Computed values

We ran r²SCAN+rVV10 on C$_{20}$H$_{16}$N$_{2}$ (space group P2$_{1}$) and found that its energy separation between the two highest valence bands is 0.11 eV.